B2GP-PLYP-D3(BJ)//ωB97X-D3(BJ) gives the gas-phase ion-pair formation e⁻ + InMe(OMe)2 → In(OMe)2⁻ + CH3⁺ + e⁻ (remark: not checked against measurements) a minimum energy thermochemically required for the reaction at 0 K of 9.75 eV. PBE0-D3(BJ)//ωB97X-D3(BJ) predicts that the gas-phase dissociative electron attachment e⁻ + Cl2 → Cl⁻ + Cl (parent molecule: chlorine) (remark: not checked against measurements) has a minimum energy thermochemically required for the reaction at 0 K of -1.03 eV. CCSD(T)//ωB97X-D3(BJ) gives the gas-phase dissociative electron attachment e⁻ + 1-C6H12 → nPr + allyl⁻ (parent molecule: 1-hexene, allyl: allyl radical) (remark: not checked against measurements) a minimum energy thermochemically required for the reaction at 0 K of 2.69 eV. B2GP-PLYP-D3(BJ)//ωB97X-D3(BJ) predicts that the PtO + Br⁺ + 2e⁻ channel in the electron ionization of gas-phase PtOBr (remark: not checked against measurements; a ground state's spin is unsure) has a minimum energy thermochemically required for the reaction at 0 K of 14.28 eV. r2SCAN-D4//ωB97X-D3(BJ) predicts that the gas-phase dissociative electron attachment e⁻ + AlHF → AlF + H⁻ (remark: not checked against measurements) has a minimum energy thermochemically required for the reaction at 0 K of 0.96 eV. PBE0-D3(BJ)//ωB97X-D3(BJ) predicts that the gas-phase ion-pair formation e⁻ + Co(OH)2 → Co(OH)⁺ + OH⁻ + e⁻ (remark: not checked against measurements) has a minimum energy thermochemically required for the reaction at 0 K of 10.59 eV. r2SCAN-D4//ωB97X-D3(BJ) predicts that the gas-phase dissociative ionization e⁻ + TaEtCl2 → TaCl2⁺ + C2H5 + 2 e⁻ (remark: not checked against measurements; a ground state's spin is unsure) has a minimum energy thermochemically required for the reaction at 0 K of 10.44 eV. PBE0-D3(BJ)//ωB97X-D3(BJ) predicts that the gas-phase dissociative electron attachment e⁻ + EtCp → C7H8⁻ (SMILES CCC1=CC=C[C]1) + H (parent molecule: ethylcyclopentadienyl radical) (remark: not checked against measurements) has a minimum energy thermochemically required for the reaction at 0 K of 3.14 eV.